Computed values

[r²SCAN+rVV10] dehydrated amorphous SiO2 with 1.4 free OH groups per nm² and strained, exposed Si atoms, reaction O-H* + Ru(tmm)(CO)3 → O-Ru(CO)3(tmm·H)* (Ru(tmm)(CO)3 = tricarbonyl(trimethylenemethane)ruthenium) at a full inhibitor layer of aniline (bound by aniline → C6H6N* + H*; 1.4 per nm²), less one molecule per cell,, surface cell area 1.45 nm² (remark: not checked against measurements; one patch of a glass that a learned potential made; the slab has a lower form): TS energy relative to separated reactants = 0.40 eV, transition-state energy relative to the adsorbed state = 1.07 eV, transition-state energy difference between the inhibited and uninhibited surfaces (inhibited − uninhibited, each at its best site) = 0.19 eV, ΔEr for forming the adsorbed products from the non-interacting reactants = -0.93 eV